Simulation summary

crystal, space group, functional, remark, GaP–GaN mixing energy (P3m1 endmembers as reference) [meV atom⁻¹]
Ga3PN2, Cmc21, r2SCAN, doubtful: it includes the strain energy of another functional's geometry, 136.0